[r²SCAN] Rh4ZrLa2Sb3 in P-4m2, neutral zirconium-on-rhodium antisite (Zr_Rh) (site 3 of 3), 30-atom host supercell, chemical potentials taken from the elemental phases: formation energy = 3.38 eV
[BEEF-vdW] In3ZnPd4Ba2 in C222, neutral vacant barium site (Va_Ba), 30-atom host supercell, chemical potentials taken from the elemental phases (remark: doubtful: it includes the strain energy of another functional's geometry): formation energy = 2.29 eV
[MACE-MPA-0 (machine-learned potential)] Bi3La7N2 in I4/mmm, neutral vacant lanthanum site (Va_La) (site 3 of 3), 24-atom host supercell, chemical potentials taken from the elemental phases: formation energy = 1.13 eV
[PET-OMat-S (machine-learned potential)] BaBr2 in P31m, neutral vacant bromine site (Va_Br) (11-fold site), 27-site supercell, μ_Br at the Br-rich limit: formation energy = 3.47 eV
[HSE06] SnGaMg14 in Amm2, neutral interstitial hydrogen atom (H_i), 32-atom host supercell, chemical potentials taken from the elemental phases (remark: doubtful: it includes the strain energy of another functional's geometry): formation energy = 0.38 eV
[HSE06] Ga3In4Ba in P4/mmm, neutral vacant gallium site (Va_Ga) (8-fold site), 32-atom host supercell, chemical potentials taken from the elemental phases (remark: doubtful: it includes the strain energy of another functional's geometry): formation energy = 0.07 eV
[PBEsol] ZnAg2Sc in P4mm, neutral vacant scandium site (Va_Sc), 32-atom host supercell, chemical potentials taken from the elemental phases: formation energy = 1.99 eV
[PET-OMAD-S (machine-learned potential)] Sn12ScLa3 in P4/mmm, neutral vacant lanthanum site (Va_La) (site 1 of 2), 32-atom host supercell, chemical potentials taken from the elemental phases: formation energy = 2.55 eV
[HSE06] Sn2ZnAg6 in Immm, neutral vacant silver site (Va_Ag) (10-fold site), 27-atom host supercell, chemical potentials taken from the elemental phases (remark: doubtful: it includes the strain energy of another functional's geometry): formation energy = 0.67 eV
[HSE06] La5Sb3Br in P6_3/mcm, neutral vacant antimony site (Va_Sb), 36-atom host supercell, chemical potentials taken from the elemental phases (remark: doubtful: it includes the strain energy of another functional's geometry): formation energy = 4.43 eV
[PBEsol] Sc4Y2O9 in Cm, neutral oxygen self-interstitial (O_i), 30-atom host supercell, chemical potentials taken from the elemental phases: formation energy = 0.99 eV
[HSE06] CaY2HfAs4 in P2/m, neutral As vacancy (next to 2 Ca, 1 Hf and 3 Y), 32-atom cell, from the pure elements (remark: doubtful: it includes the strain energy of another functional's geometry): formation energy = 2.89 eV